r2SCAN meta-GGA gives IrGe₂ in Fm3̄m a heat of formation of -0.21 eV per atom.